Calculated properties

At the r2SCAN+rVV10 level, an isolated Mo atom on suspended defect-free single-layer 2H-WSe2, strained 4% biaxially in tension (where it lands) (remark: this method missed its lab check) shows a magnitude of z relative to the sheet midplane of 3.00 Å.
At the HISS level, Li substituting for In (Li(In)) in bixbyite In2O3 (on the In site with 6 O neighbours at a mean 2.19 Å, net spin 1 μB at charge -1 and 0 μB at charge -2) (remark: one charge is never the lowest (negative U); this method missed its lab check) shows a (−1/−2) charge transition level above the VBM of 1.90 eV and a (−1/−2) charge transition level below the CBM of 1.65 eV.
At the ωB97M-V//ωB97X-D3(BJ) level, the Au(CO)⁺ + Cl dissociation pathway of isolated AuCl(CO)⁺ (remark: not checked against measurements) shows an E_diss at 0 K of 1.68 eV.
According to DFT-r2SCAN, interstitial hydrogen in amorphous InGaZnO4 quenched at 270 K/ps (mean over O sites bonded to 1 In + 3 Zn) (remark: a learned potential made the glass; not checked against measurements) has a ΔE vs the average O site for the +1 charge state of -0.11 eV.
According to CCSD(T)//ωB97X-D3(BJ), the gas-phase dissociation SiCl2(NMe3) → SiCl(NMe3) + Cl (remark: not checked against measurements) has a bond dissociation energy at 0 K of 4.42 eV.
According to transition-state theory on ωB97M(2)//PBE0-D3(BJ), the gas-phase reaction PH2(NMe2) → PH + HNMe2 (remark: not checked against measurements; the products need a change of spin) has a log10(k∞/s⁻¹) at 200 °C of -11.0, a log10(k∞/s⁻¹) at 300 °C of -6.8 and a log10(k∞/s⁻¹) at 400 °C of -3.8.
According to scalar-relativistic ωB97M-V, an isolated pair of neutral Nb and Os atoms (lowest electronic state found, head-on collision, by centre-of-mass energy) (remark: not checked against measurements; lacks spin-orbit coupling, which matters here) has a minimum interatomic separation R_min in a collision at 1 eV of 1.659 Å, a minimum interatomic separation R_min in a collision at 3 eV of 1.615 Å, a minimum interatomic separation R_min in a collision at 10 eV of 1.512 Å, a minimum interatomic separation R_min in a collision at 30 eV of 1.363 Å and a minimum interatomic separation R_min in a collision at 100 eV of 1.153 Å.
According to PBEsol ΔSCF on r2SCAN+rVV10 geometries, a surface O atom (bonded to Si, and to Hf of the adsorbate; 0.5 Å below the adsorbate-free surface's top heavy atom; one of 3 alike) beside the adsorbed product of the step O-H* + (O)2Hf(C5H5)(NMe2)* → (O)3Hf(C5H5)* + HNMe2 (earlier: HfCp(NMe2)3 binds at O-H and loses NMe2 as HNMe2, then the grafted group loses NMe2 as HNMe2 to another O-H) on a-SiO2 (4.1 OH/nm²) (coverage 0.69 per nm²) (remark: its lab check passed, but had no case like this; one small patch, and a learned potential made the glass; the surface is metastable, as it has a lower form; the product may have lower forms) has an O 1s BE (vs. E_vac of the adsorbate-free surface, one-point calibration to experiment) of 537.13 eV and a XPS chemical shift of O 1s from the substrate component of -1.03 eV.
According to transition-state theory on r2SCAN+rVV10, MoCl5 adsorbed on a full inhibitor layer of iodoethane (bound by EtI + H* → C2H5* + HI; 4.5 per nm²) on a-Al2O3 (7.2 OH/nm²) (1.11 nm² cell, gas at 10 Pa) (remark: not checked against measurements; one patch of a glass that a learned potential made; the slab has a lower form; with estimated vibrations) has a log10 θ_mol,eq (fractional, non-reactive) at 400 °C of -6.4.
At the DFT (LDA) level, brookite-type TiO2 with 2 Bi on the Ti sublattice and 1 vacancy on the O sublattice per 8 formula units (lowest arrangement found, stress-free) (remark: the same calculation in r2SCAN+rVV10 missed its lab check; the brookite cell is partly reconstructed; these methods wrongly put other TiO2 phases below rutile; the brookite cell's phonons weren't tested) shows a total energy with respect to the rutile phase of -106.5 meV per formula unit.
According to r2SCAN+rVV10, the S adatom on Cl-terminated Si(100)(2×1), both atoms of each dimer bearing one Cl (coverage 0.85 per nm²) (remark: a bond of the surface opens) has a shortest bond from adsorbate S to surface Si of 2.13 Å.
According to PBE0-D3(BJ), the gas-phase reaction LaCl3(PH3) → LaCl3 + PH3 (remark: not checked against measurements) has a bond dissociation enthalpy (BDE) at 298 K of 66.5 kJ/mol and an entropy of reaction at 298 K and 1 bar of 134 J/(mol K).